First-principles data

When a Sn atom (in C6H18N3Sn; bonded to 3 N, and to Ge of the surface) of the adsorbed product of the step Sn(NMe2)4 → Sn(NMe2)3* + NMe2* on adsorbate-free Ge(100) with buckled Ge-Ge dimers in a p(2×2) arrangement (coverage 0.78 per nm²) is calculated with r²SCAN ΔSCF on r²SCAN+rVV10 geometries (remark: not checked against measurements; the product may have lower forms), the initial-state part of the Sn 3d5/2 shift (relative to Sn bonded to 4 N in gaseous Sn(NMe2)4) is 2.26 eV.